{"formula": "CsMn4O8", "sg": "C2/m", "xc": "r2SCAN+U", "mean atomic volume [A^3/atom]": 16}